First-principles data

PBEsol predicts that Mg2Si2AsP3 (space group C2) has an enthalpy of formation of -0.38 eV/atom. LDA gives a Hg dopant on a Ga site in GaCu2ScO4 (space group P-3m1, trigonal) (1-in-4 replacement) (remark: doubtful: it includes the strain energy of another functional's geometry) a ΔE_sub of 4.79 eV.